Simulation summary

Q: What does HSE06 give for Na5Li(O2)3 in R3m?
A: The theoretical bandgap energy is 3.42 eV.

Q: What does r²SCAN+D4 give for P-gold(I) bromide?
A: The net magnetization is 0.00 Bohr magnetons per atom.

Task: estimate the r²SCAN+rVV10 result for LiBaP in P-6m2.
Answer: enthalpy of formation -1.07 eV/atom

Task: estimate the r²SCAN result for Li2CoOSe in I4/mmm.
Answer: density ρ 4.57 g/cc, energy above the convex hull of competing phases 65 meV per atom and cohesive energy 3.96 eV/atom

Task: estimate the r²SCAN result for AlLa2Li in Fm-3m.
Answer: enthalpy of formation -0.22 eV/atom

Task: estimate the HSE06 result for ZrNaSe2 in R-3m.
Answer: enthalpy of formation -1.47 eV/atom

Q: What does r²SCAN give for Pb3TeO6 in C2/m?
A: The enthalpy of formation is -1.22 eV/atom.

Task: estimate the GGA-PBE result for InAlO3 in P63/mmc.
Answer: enthalpy of formation -2.23 eV/atom

Task: estimate the r²SCAN+rVV10 result for BeCaPCl in P-3m1.
Answer: shear modulus 23 GPa and tensile modulus 58 GPa

Q: What does r²SCAN with spin-orbit coupling in second variation give for CrAgK2Cl6 in P-3m1?
A: The r2SCAN orbital moment on the atom with the largest magnetic moment is -0.018 μ_B.

Task: estimate the HSEsol result for Li2CdS2 in P-4m2.
Answer: theoretical minimum vertical gap between the valence and conduction bands 3.18 eV, density ρ 3.38 g/cc and energy above the convex hull of competing phases 66 meV per atom

Task: estimate the the Bethe-Salpeter equation (on r²SCAN's bands) result for betaII-lithium orthovanadate (gap: G0W0).
Answer: Bethe-Salpeter binding energy Eb of the first singlet exciton 2.835 eV, energy offset ΔE of the lowest optically bright exciton from the lowest singlet state 328 meV, total oscillator strength f_tot of the first bright exciton 0.24 per nm³, f_osc (first bright exciton, optimal polarization) 0.7 per nm³ and E(S1) − E(T1) 363.0 meV